According to HSE06-D3(BJ)//r2SCAN+rVV10, the etch step (*O)2SiF2 + CH3F(g) → (*O)SiF3 + *OCH3 (CH3F breaking the Si-O back bond; once the site has reacted with 1 HF) on amorphous SiO$_2$ with an areal fluorine density of 4.1 atoms/nm² (1.45 nm² slab cell, reaction at the Si with starting bonds of 1.56 and 1.57 Å to F and 1.60 and 1.60 Å to O, of which the 1.60 Å one is cleaved) (remark: one edge is a state of the slab's back; one patch of a glass that a learned potential made; one site of one small amorphous model; the surface is metastable, as it has a lower form) has a calculated gap of the thin slab with its surface states (before the step) of 7.67 eV, a highest occupied level of the slab (before the step, relative to vacuum) of -9.83 eV, a lowest unoccupied level of the slab (before the step, relative to vacuum) of -2.16 eV, a calculated gap of the thin slab with its surface states (at the transition state) of 4.45 eV and a calculated gap of the thin slab with its surface states (with the products adsorbed) of 7.26 eV.